First-principles data

ordered Cd0.5Zn0.5Si0.5Ge0.5As2 (I-4) was studied in PET-MAD-S 1.6+D3(BJ) (machine-learned potential), where its elastic Debye temperature equals 302.9 K. NaLiPbGeCl6 (R3) was studied in r2SCAN, where its elastic Debye temperature equals 144.0 K. Within PBEsol, Hf2Ta2C3 (C2/m) is found to have an elastic Debye temperature of 470.6 K. Pb3ZnSTe3 (Amm2) was studied in PBEsol, where its elastic Debye temperature equals 161.6 K. Ga5N2P2As (Imm2) was studied in PET-MAD-S 1.6+D3(BJ) (machine-learned potential), where its elastic Debye temperature equals 456.6 K. HfTaV2Ge2 (Cmcm) was studied in MACE-MPA-0 (machine-learned potential), where its elastic Debye temperature equals 345.3 K. Within PBEsol, Sr2AlGeAs (P21/m) is found to have an elastic Debye temperature of 231.6 K. Na2CdSiSe4 (I-42m) was studied in PBEsol, where its elastic Debye temperature equals 195.2 K. Within MACE-MPA-0 (machine-learned potential), Sc3RuCoAlGa3 (P-6) is found to have an elastic Debye temperature of 409.8 K. ordered SrIn1.5Ga0.5O4 (R-3m) was studied in HSE06, where its elastic Debye temperature equals 336.9 K. CuIrS2 (P2_1/m) was studied in PBEsol, where its elastic Debye temperature equals 264.3 K. Within SevenNet-l3i5 (machine-learned potential), CdSn5Te5S (Cm) is found to have an elastic Debye temperature of 159.9 K. BaGaSnSb3 (P2_1/m) was studied in PBEsol, where its elastic Debye temperature equals 165.5 K. Within PBEsol, AgCdAlTe3 (Cm) is found to have an elastic Debye temperature of 177.9 K. Within PBEsol, CsPbAs (R3m) (remark: doubtful: it relaxed to a cell whose proportions differ from the given one's by over 8%) is found to have an elastic Debye temperature of 140.4 K. Within PET-OMat-S (machine-learned potential), LuScGe2 (Pm) is found to have an elastic Debye temperature of 324.7 K. La4PtCu3 (Pmm2) was studied in MACE-MPA-0 (machine-learned potential), where its elastic Debye temperature equals 137.4 K. Within PET-OMat-S (machine-learned potential), LaAgGa2 (Cmcm) is found to have an elastic Debye temperature of 265.9 K. HfZr3S6 (C2/m) was studied in PBEsol, where its elastic Debye temperature equals 383.0 K. Within PBEsol, Nb2W2Mo3 (C2/m) is found to have an elastic Debye temperature of 404.6 K. Within MACE-MPA-0 (machine-learned potential), Hf2Zr2S5O (Cm) is found to have an elastic Debye temperature of 324.9 K. Within PET-OMAD-S (machine-learned potential), Li2SrPH (Cmcm) is found to have an elastic Debye temperature of 441.6 K. Within PBEsol, Mg2AgGaSe4 (I-42m) is found to have an elastic Debye temperature of 217.7 K. Within r2SCAN, MgAgInSeS2 (Cm) is found to have an elastic Debye temperature of 219.1 K. ordered Hf0.125Ti0.875S (P-6m2) was studied in PET-OMAD-S (machine-learned potential), where its elastic Debye temperature equals 593.6 K. MgCd3Zn2Te6 (Cm) was studied in MACE-MPA-0 (machine-learned potential), where its elastic Debye temperature equals 170.5 K. PtCuAl4 (C2/m) was studied in PBEsol, where its elastic Debye temperature equals 367.2 K. Within PBEsol, ScPdAu4 (C2/m) is found to have an elastic Debye temperature of 226.1 K. Within PBEsol, Sc3AsS2 (C2/m) is found to have an elastic Debye temperature of 481.9 K. Within PBEsol, CoNi2Sn4 (C2/m) is found to have an elastic Debye temperature of 320.6 K. Within PBEsol, Ca2LaCu (P4mm) is found to have an elastic Debye temperature of 212.0 K. Within PBEsol, La3Ni2Ge2 (Immm) is found to have an elastic Debye temperature of 201.2 K.